Computed values

rev-vdW-DF2 run on reaction Ir(MeCp)(cod)* → Ir(cyclo[CCH2CH2CHCHCH2CH2CH])(MeCp)* + H* on Ir(111) precovered with 3.7 NH per nm², 1.61 nm² cell, cod: 1,5-cyclooctadiene (remark: this method missed its lab check on clean surfaces' barriers; the layer has a lower arrangement that the search missed; the search may have missed a lower arrangement of the layer; any barrier to entering the layer is left out) finished: energy of the transition state relative to the gas-phase reactant = -0.02 eV
r2SCAN+rVV10//rev-vdW-DF2 run on the reaction MoOCl4* → MoOCl3* + Cl* on Mo(110) precovered with 14.3 Al per nm², 1.12 nm² cell (remark: the same calculation in rev-vdW-DF2 missed its lab check on clean surfaces' barriers) finished: energy of the transition state relative to the gas-phase reactant = -4.62 eV
RPBE//rev-vdW-DF2 run on Co(CO)4* → Co(CO)3* + CO* on the Co/Si-terminated CoSi(100) surface with 20.5 preadsorbed Co atoms/nm², slab area 1.17 × 10⁻¹⁴ cm² per cell finished: energy of the transition state relative to the gas-phase reactant = -2.20 eV
optB88-vdW//rev-vdW-DF2 run on reaction Si2Cl6* → 2 SiCl3* on Si-terminated tetragonal MoSi2(112) precovered with 3.2 PF3 per nm², slab area 1.24 × 10⁻¹⁴ cm² per cell (remark: the same calculation in rev-vdW-DF2 missed its lab check on clean surfaces' barriers; a lower path may have been missed; only an estimate, as no saddle converged) finished: energy of the transition state relative to the gas-phase reactant = -0.41 eV
r2SCAN+rVV10//rev-vdW-DF2 run on CH3CH2OH* → CH3CH2O* + H* on Cp-precovered Rh(111) (1.9 Cp/nm²), slab area 1.57 × 10⁻¹⁴ cm² per cell (remark: the same calculation in rev-vdW-DF2 missed its lab check on clean surfaces' barriers; any barrier to entering the layer is left out; the slab's lower magnetic state isn't used) finished: energy of the transition state relative to the gas-phase reactant = -0.14 eV
RPBE//rev-vdW-DF2 run on N2H4* dissociation to 2 NH2* on Ru(0001) pre-covered with 5.9 O atoms/nm², slab area 1.02 × 10⁻¹⁴ cm² per cell (remark: any barrier to entering the layer is left out) finished: energy of the transition state relative to the gas-phase reactant = -0.46 eV